formula; space group; theory; Debye temperature from elastic constants [K]
CdBe3S3Se; R3m; r2SCAN; 429.3